Calculated properties

We ran ωB97M-V//ωB97X-D3(BJ) on the gas-phase dissociative ionization e⁻ + ZnMe(SiCl3) → ZnMe⁺ + SiCl3 + 2 e⁻ (remark: not checked against measurements) and found that its thermodynamic threshold energy at 0 K is 10.41 eV.
When an isolated pair of neutral Na and In atoms (lowest electronic state found, head-on collision, by centre-of-mass energy) is calculated with scalar-relativistic MP2 (remark: not checked against measurements), the r_min(E = 1000 eV) is 0.508 Å and the r_min(E = 3000 eV) is 0.3382 Å.